Computed values

HfSnO4 [R-3m, #166] (at 8 GPa) was studied in DFT-r2SCAN, where its V/N equals 10.5 Å3/atom.
GeSi2O6 [C222, #21] ((010)-plane biaxial strain: +0.8%) was studied in rigid-ion Morse (force field), where its energy relative to the unstrained structure equals 1.072 meV atom⁻¹ and its direction-averaged in-plane stress σip (positive for tension) equals 1.448 GPa.
AlTaO4 [C2/c] (+0.75% biaxial strain in the (001) plane) was studied in DFT-PBEsol, where its cell length a equals 6.376 angstrom, its b equals 10.08 angstrom, its c equals 4.719 angstrom, its density ρ equals 7.918 g/cm3, its ⟨dNN⟩ equals 1.852 angstrom and its minimum first-shell coordination distance d_min of Al equals 1.820 angstrom. Experiment gives unstrained AlTaO4 (alumotantite, Pbcn) a density of 7.47 g/cm³.
Within DFT (LDA), ordered ZnS0.875Se0.125 [P3m1, #156] is found to have a V/N of 18.8 Å3/atom.
Within DFT-PBE, Na2Ag3Cl5 [C2/m, #12] ((100)-plane biaxial strain: -2%) is found to have a theoretical Eg (direct) of 2.041 eV.
Within DFT-PBE, a sheet of GeBiSbS4 (strained +3.2% along both in-plane axes) (remark: doubtful) is found to have a workfunction of 6.09 eV.
Within DFT (LDA), LaCo5 [Cccm, #66] (-3.6% [010] uniaxial strain, lateral dimensions fixed) (remark: doubtful) is found to have a magnetic moment of 0.75 Bohr magnetons per atom. In the lab, unstrained LaCo5 (P6/mmm) shows a saturation moment per atom of 1.21 μB.
C14 ScFe2 [P63/mmc] (spins ferromagnetic) was studied in DFT-r2SCAN (remark: doubtful: it includes the strain energy of another functional's geometry), where its enthalpy of formation equals -0.11 eV per atom.
hexagonal Co2Ge was studied in SCAN (remark: doubtful: it includes the strain energy of another functional's geometry), where its enthalpy of formation equals 0.01 eV per atom.
Zr3Ta3Ga4 [Amm2, #38] was studied in PET-OMat-S (machine-learned potential), where its bulk modulus equals 136 GPa.
MgCd3Zn4O8 [P3m1, #156] ((0001)-plane biaxial strain: +2.25%, cell clamped out of plane) was studied in CHGNet 0.3.0 (machine-learned potential), where its energy relative to the unstrained structure equals 9.547 meV atom⁻¹ and its direction-averaged in-plane stress σip (positive for tension) equals 4.542 GPa.
TiNbO4 [I-4m2, #119] (+1.6% [110] uniaxial strain, lateral dimensions fixed) was studied in WC, where its mean density of states in a window of roughly ±0.2 eV centred on EF equals 0.633 states/eV per atom, its spin polarization near the Fermi level equals 48.55 %, its maximum spin magnetic moment on a single atom equals 0.358 μB, its energy relative to the unstrained structure equals 2.786 meV atom⁻¹ and its applied uniaxial stress (σ > 0 for tension) equals 4.524 GPa.
Hf2RhGa [Pmmm, #47] was studied in PET-OMat-S (machine-learned potential), where its bulk modulus equals 137 GPa.
Within DFT-r2SCAN, In2GaSb2As [Imm2, #44] (remark: without LO-TO splitting) is found to have a top zone-centre optical mode of 226 cm⁻¹.
Within PET-OMat-S+D3(BJ) (machine-learned potential), Au5HCl4 [I4/mmm, #139] is found to have a V/N of 23.9 Å3/atom.
PbSi2N4 [Cc] was studied in PET-OMAD-S (machine-learned potential), where its G_VRH equals 80.59 GPa and its Young's modulus E in the Hill approximation equals 211.9 GPa.
Na2VNbO6 [Fm-3m, #225] was studied in SevenNet-0 (machine-learned potential), where its bulk modulus equals 171 GPa.
Within PET-MAD-S 1.6 (machine-learned potential), ordered SnSe1.25S0.75 [Cm, #8] ((010)-plane biaxial strain: +1%) is found to have a V/N of 26.1 Å3/atom.
TiW2HfSi4 [Pmm2, #25] was studied in DFT-PBE (remark: doubtful: it includes the strain energy of another functional's geometry), where its enthalpy of formation equals -0.22 eV per atom.
Within DFT-PBEsol, ZrSnC2 [P-4m2, #115] is found to have a density ρ of 6.004 g/cm3, a ⟨dNN⟩ of 2.186 angstrom, a cell length a of 3.581 angstrom, a c of 5.045 angstrom and a ⟨dNN⟩ (Zr site, 4-fold coordination) of 2.181 angstrom.
Within r2SCAN+D4, Cs2BaSi4 [Ima2, #46] (remark: doubtful) is found to have a direction-averaged hole mass mh (harmonic mean) of 1.489 m_e.
A sheet of Sb2SSeTe (+3% biaxial strain in its plane) was studied in DFT (LDA) (remark: doubtful), where its valence band maximum below the vacuum level equals 5.31 eV.
TiHfGe2Si2 [C2, #5] was studied in SevenNet-l3i5 (machine-learned potential), where its enthalpy of formation equals -0.46 eV per atom.
Within PET-MAD-S 1.6 (machine-learned potential), rock-salt SiC [Fm-3m, #225] ((001)-plane biaxial strain: +1%) is found to have a frequency of the lowest Γ-point optical mode (negative values denote imaginary frequencies) of 342.1 cm⁻¹.